First-principles data

| Compound | Symmetry | System | Method | Remark | Result |
|---|---|---|---|---|---|
| Co5Ir5W2 | #47 | 1 + 1 superlattice | DFT (LDA) | - | density of states within about 0.4 eV of the Fermi level 1.065 states/eV per atom; largest spin moment on one atom 0.000 μB |
| B2 AlPd | #221 | - | MS2 | - | density of states within about 0.4 eV of the Fermi level 0.317 states/eV per atom |
| Co2Ga3Pt | #123 | - | r2SCAN-L | - | density of states within about 0.4 eV of the Fermi level 0.402 states/eV per atom |
| FPbSbZn | #129 | - | DFT-PBEsol | - | volume 21.1 Å³/atom |
| B2MoRe | #119 | 1 + 1 superlattice | DFT-HSE06 | doubtful: it includes the strain energy of another functional's geometry | formation energy -0.33 eV/atom |
| AlB2-type titanium diboride | - | - | DFT-HSE06 | - | density of states within about 0.4 eV of the Fermi level 0.114 states/eV per atom |
| AlRuTi | #47 | 1 + 1 superlattice | DFT-HSE06 | - | computed band gap 0.00 eV |
| AgCuN4P2 | #17 | 2 + 2 superlattice | PET-OMat-S+D3(BJ) (machine-learned potential) | - | formation energy -0.20 eV/atom |
| Co2ZrGe2 | I4/mmm | - | WC | - | density of states within about 0.4 eV of the Fermi level 0.739 states/eV per atom |
| CoFe4NiPt6 | #123 | 1 + 1 superlattice | DFT-HSE06 | - | net magnetic moment 1.57 μB/atom |
| AgCo2CuTi2W2 | #6 | 2 + 2 superlattice | DFT-PBEsol | - | mean distance from Cu to its 9 nearest neighbours 2.588 Å; mean distance from Ag to its 9 nearest neighbours 2.705 Å |
| BCNi4 | #187 | 1 + 1 superlattice | DFT-HSE06 | doubtful: it includes the strain energy of another functional's geometry | formation energy 0.16 eV/atom |
| BaBiCdH | #129 | - | DFT-PBEsol | - | reflectance at 589 nm 47.55 %; refractive index at 589 nm 4.656; extinction coefficient at 589 nm 1.875; refractive index at 193 nm 0.885; extinction coefficient at 193 nm 1.639 |
| YbPdPtPb | P4/mmm | 2 + 2 superlattice | DFT-r2SCAN | doubtful: two programs disagree under PBEsol | formation energy -0.68 eV/atom |
| YS2 (yttrium disulfide) | #71 | - | revTPSS | - | mean electron effective mass 0.55 m_e |
| Au4FeNi2Ru | #99 | 2 + 2 superlattice | PET-OMat-S (machine-learned potential) | - | volume 14.9 Å³/atom |
| AsO6SbU | #12 | 2 + 2 superlattice | HSE06+D3(BJ) | - | volume 14.1 Å³/atom |
| WNbSe4 | P-6m2 | - | r2SCAN+D3(BJ) | - | density of states within about 0.4 eV of the Fermi level 0.395 states/eV per atom |
| Co2IrNb | #40 | - | BEEF-vdW | - | net magnetic moment 0.16 μB/atom |
| At4CdMg | #17 | 4 + 4 superlattice | DFT-HSE06 | - | formation energy -1.12 eV/atom |
| Pt5Sn | #65 | - | DFT-r2SCAN | - | lattice constant a 4.014 Å; lattice constant b 11.95 Å; lattice constant c 3.989 Å; density 18.99 g/cm³; mean distance to the nearest neighbour 2.802 Å; mean distance from Sn to its 12 nearest neighbours 2.824 Å |
| As2Ca2Eu2O | #139 | 1 + 1 superlattice | DFT-PBEsol | - | density of states within about 0.4 eV of the Fermi level 1.986 states/eV per atom; spin polarisation near the Fermi level 98.75 %; largest spin moment on one atom 6.763 μB |
| MgMnO8W2 | #2 | 2 + 2 superlattice | HISS | not the ground state | computed band gap 4.07 eV |
| S2Se2SrY2 | #10 | 3 + 3 superlattice | DFT-HSE06 | - | computed band gap 2.26 eV |